We ran DFT (r2SCAN) on the (201) Al₃Te₅ surface (Pnnm, orthorhombic) and found that its surface energy σ is 0.30 J m⁻².
When CaCdTi₂O₆ (P2₁/m, monoclinic) is calculated with r2SCANh (remark: without LO-TO splitting), the highest phonon wavenumber at q = 0 (without LO–TO splitting) is 817 cm⁻¹.
We ran G₀W₀@r2SCAN on α-diplatinum silicide and found that its G0W0 quasiparticle lifetime of electrons 2 eV above the Fermi level is 9.4 fs, its λ_IMFP of electrons at an energy of 2 eV (G0W0) is 11.0 nm, its λ_IMFP of electrons at an energy of 5 eV (G0W0) is 2.3 nm, its quasihole lifetime at 2 eV from one-shot GW is 14.3 fs and its hole λ_inel (2 eV, G₀W₀) is 9.7 nm.
When BaLaC₄ (I4₁/amd, tetragonal) is calculated with DFT (r2SCAN), the minimum plasma frequency over polarization directions is 3.05 eV, the second-highest principal plasma energy divided by the highest is 1, the fraction of incident solar radiation absorbed by a flat surface is 55 %, the visible light transmittance of a film 200 nm thick is 15 %, the plasmonic quality factor −ε1/ε2 at 555 nm is 0.00 and the 555 nm reflectivity is 7 %.
When Ni₁₅O₁₆ (P-1, triclinic) is calculated with DFT (r2SCAN), the heat of formation is -1.13 eV atom⁻¹.
We ran DFT (r2SCAN) on InBr3 (P-3) and found that its net magnetic moment μ is 0.00 μB per atom.
When Ag₃AuIn₂Ga₂Te₈ (P-4, tetragonal) (temperature: 900, bands: hse06, carriers: holes, doping: 19) is calculated with strained cells' stresses (r2SCAN+rVV10), the longitudinal modulus CL as entered in AMSET is 70 GPa.
When MoRe₄N₃ (P-6m2, hexagonal) is calculated with the RPA on the rivals' mixture (on r2SCAN's orbitals), the energy above the mixture of competing phases (RPA) is 97 meV per atom.